Calculated properties

Ti (titanium) (space group P6₃/mmc), A-B-A-B sequence of close-packed steps on the (0001)-oriented surface, unreconstructed, one layer high / PBEsol (remark: the same calculation in r2SCAN+rVV10 missed its lab check) / isolated-step energy per unit length (extrapolated from terrace widths of 5.0 to 13.8 Å) 78.5 meV/Å
MoSi2, step along [1-11] on the (110) surface, C11b structure, unreconstructed, one layer high / RPBE on rescaled PBEsol geometries (remark: the same calculation in r2SCAN+rVV10 missed its lab check) / isolated-step energy per unit length (extrapolated from terrace widths of 5.9 to 13.7 Å) 86.0 meV/Å